First-principles data

When AgLi$_{2}$F$_{6}$ in C2/m is calculated with HSE06, the calculated energy band gap is 2.14 eV. When Cr$_{2}$Ba$_{2}$CsF$_{11}$ in I4/mmm is calculated with PBE, the calculated energy band gap is 2.40 eV. We ran r2SCAN+rVV10 on Cs2(OH)2·H2O in Imm2 and found that its calculated energy band gap is 4.34 eV. When SrBe9O10 in P3 is calculated with r2SCAN, the calculated energy band gap is 5.04 eV. We ran PBE on BeO in Fm-3m and found that its calculated energy band gap is 8.19 eV. When BeO (adamantine) is measured, the band gap is 10.5 eV (300 K). When La$_{5}$NaS$_{8}$ in I$\bar{4}$ is calculated with HSE06, the calculated energy band gap is 2.85 eV. We ran DD-RSH-CAM with spin-orbit coupling on GaBa$_{3}$GeH$_{5}$ in R3m and found that its calculated energy band gap is 1.43 eV. We ran GW (G₀W₀@r2SCAN) on SrB$_{2}$O$_{4}$ (strontium metaborate) in P2$_{1}$/c and found that its calculated energy band gap is 9.48 eV.